Computed values

Q: What does ωB97X-D3(BJ) give for gaseous SeH(NHtBu)⁺ (doublet, cation of: (tert-butylamido)hydridoselenium) (remark: the ion is at best metastable)?
A: The centre-to-ligand Se–H distance is 1.473 Å, the distance between the selenium and nitrogen atoms is 1.763 Å and the θ_H-Se-N is 94 °.